Simulation summary

At the optB88-vdW//r2SCAN+rVV10 level, the reaction Si-H* + SiH3(NSi2H6) → Si-SiH3* + disilazane on Si(100)-(2×1), with one H on each dimer atom (1.18 nm² cell) (remark: r2SCAN+rVV10 missed its lab check on barriers) shows an energy barrier with respect to the adsorbed state of 1.65 eV and a TS energy relative to separated reactants of 1.07 eV.

At the HSE06-D3(BJ)//r2SCAN+rVV10 level, the reaction Ru(C6H6)(chd·H)* + H2 → RuH(C6H6)* + chd·H2 on methylated amorphous SiO2 (a model of SiOCH), with 2.8 Si-CH3 and 1.4 OH per nm², carrying the product of O-H* + Ru(C6H6)(chd) → O-Ru(C6H6)(chd·H)* (1.45 nm² periodic slab model) (remark: not checked against measurements; a lower path may exist; an unconfirmed saddle; one patch of a glass that a learned potential made; the saddle may be that of another motion; the slab may have a lower form) shows an energy barrier with respect to the adsorbed state of 1.48 eV and a TS energy relative to separated reactants of 1.39 eV.